Computed values

* monoclinic CuF<sub>2</sub>, (001) face, 11.7 Å film: PBE density of electronic states g(E) within roughly 0.2 eV on either side of the Fermi level 0.711 states/eV per atom
* SnGe<sub>7</sub>Si<sub>2</sub> (Cm), phosphorus atom occupying a germanium lattice site (site 4 of 7), 1 in 21: PBEsol a-axis length 6.991 Å, cell parameter along the b axis 4.036 Å, cell length c 16.63 Å, ⟨d⟩ from the doped site to its 4 NNs 2.423 Å, volumetric strain based on volume per atom -0.319 %
* In2GaP2As (Imm2), (010) surface, 18.3 Å film: PBE calculated bandgap energy 0.96 eV
* platinum palladium silicide Pt<sub>3</sub>PdSi<sub>4</sub> (Pm), neutral palladium vacancy, 32-atom cell, from the pure elements: SevenNet-0 (machine-learned potential) defect formation enthalpy ΔH<sub>f</sub> 1.43 eV
* rock-salt InP, (001) face, 8.2 Å film: PBE E<sub>vac</sub> − E<sub>F</sub> 4.80 eV; vs experiment: InP (zincblende, F-43m): work function = 4.65 eV (5e+15 carriers per cm³, 300 K, n-type, photoemission)
* VMo3Te5S3 (Pm): r2SCAN+rVV10+SOC (remark: doubtful: it includes the strain energy of another functional's geometry) energy relative to the composition-weighted average of VMo<sub>3</sub>Te<sub>8</sub> and VMo<sub>3</sub>S<sub>8</sub> in their Pm forms 10.93 meV/atom
* palladium platinum telluride PdPtTe<sub>2</sub> (R3m): LDA density of electronic states g(E) within roughly 0.2 eV on either side of the Fermi level 0.496 states/eV per atom, average Fermi velocity 7.901 10⁵ m/s
* WFe2Al (Fm-3m): PBE (remark: not the ground state) a-axis length 5.853 Å, crystal density 10.69 g/cm^3, avg. NN distance r<sub>NN</sub> 2.534 Å, shortest interatomic distance 2.534 Å
* titanium molybdenum sulfide TiMoS<sub>4</sub> (P-6m2), indium atom occupying a molybdenum lattice site, 1 in 4: SCAN density of electronic states g(E) within roughly 0.4 eV on either side of the Fermi level 0.518 states/eV per atom
* Na3Ag2Cl5 (C2/m): SevenNet-l3i5+D3(BJ) (machine-learned potential) lowest zone-centre optic mode frequency (negative when imaginary) 44.35 cm^-1
* HfGeO4 (P2/c): PBEsol crystal density 7.205 g/cm^3, avg. NN distance r<sub>NN</sub> 1.913 Å, a-axis length 5.412 Å, cell parameter along the b axis 5.432 Å, cell length c 5.621 Å, β angle of the conventional unit cell 118.5 degrees
* niobium tin sulfide NbSnS<sub>4</sub> (P2/m): PBE+D3(BJ) density of electronic states g(E) within roughly 0.2 eV on either side of the Fermi level 0.446 states/eV per atom, shear modulus (VRH average) 26.30 GPa, Young's modulus (Voigt–Reuss–Hill average) 64.36 GPa